Within SCAN, Sr2ZrTiO6 in P4/mmm is found to have a calculated band gap of 2.3 eV. Si₂GeO₆ in #5 was studied in GW (G0W0@PBEsol), where its calculated band gap equals 7.8 eV. Ba2LaSbO6 in Fm-3m was studied in DFT-PBE, where its calculated band gap equals 3.8 eV. SnGeTe₂ in #8 (+2.25% biaxial strain in the (001) plane) was studied in TPSS (remark: doubtful: the gap is so narrow that the bands may be crossed or inverted), where its calculated band gap equals 0.1 eV.